Calculations on C1 Ga4 O4 (I-4, No. 82) with GFN1-xTB (tight binding) yield a mean atomic volume of 14.1 Å3/atom.